Computed values

aqueous cleavage of the Si-C bond of SiF3-CH2SiH3 (a cluster model of SiC or SiCO) by water (helped by ethylenediamine), associative attack at 1 molar etchant, with 3 more water molecules included explicitly by r2SCAN-D4/SMD//B3LYP-D4 (remark: this method missed its lab check; the change with temperature is unreliable) => log10 of the Eyring rate per bond in s⁻¹ (80 °C, 1 mol/L of etchant) -5.7
reaction MoCp2Cl2* → MoCp2Cl* + Cl* on Mo(110) precovered with 6.8 Cl per nm², A = 1.75 nm² by harmonic transition-state theory on RPBE//rev-vdW-DF2 (remark: an adsorbed state may be short-lived; no saddle, as the path falls straight to the products; may be too fast, as any rise to the separated fragments isn't counted; the reactant is unbound in this method, so this means little) => log10 of the forward rate constant in s⁻¹ (200 °C) 11.7, log10 of the forward rate constant in s⁻¹ (300 °C) 11.8, log10 of the forward rate constant in s⁻¹ (400 °C) 11.9
Al(iPr-amd)(C₂H₅)₂* → Al(C₂H₅)₂* + iPr-amd* on Ni₂Al₃(101̄1) (Al-terminated), iPr-amd: N,N'-diisopropylacetamidinate by harmonic transition-state theory on rev-vdW-DF2 (remark: this method missed its lab check on barriers; no saddle was found on the path) => log10 of the forward rate constant in s⁻¹ (200 °C) 7.3, log10 of the forward rate constant in s⁻¹ (300 °C) 8.7, log10 of the forward rate constant in s⁻¹ (400 °C) 9.7, log10 of the backward rate constant in s⁻¹ (300 °C, per site at unit coverages) 2.2, log10 of the reaction probability per collision from the gas (300 °C) 0.0
one scandium atom incorporated on the cobalt sublattice of CoSi at 0.1 Å below the Co/Si-terminated (100) face, Sc does not stay on-site when relaxed by r2SCAN+rVV10 on rescaled rev-vdW-DF2 geometries (remark: the same calculation in rev-vdW-DF2 missed its lab check on pure metals; the slab may have a lower magnetic state; the clean slab may be magnetic) => substitution energy (Sc taken from solid Sc, Co returned to ferromagnetic solid Co) -0.61 eV